First-principles data

Within PBE+D3(BJ), CrVS4 [P2/m] (+2% biaxial strain in the (001) plane, other dimensions held) is found to have a mean distance to the nearest neighbour of 2.335 Å, a shortest distance from V to its first shell of neighbours of 2.334 Å and a longest distance from V to its first shell of neighbours of 2.355 Å.
Within DFT-PBEsol, CsPbCl2Br [P4/mmm] (-1% uniaxial strain along [100]) is found to have a lowest optical phonon at the zone centre (negative if imaginary) of -43.07 cm⁻¹.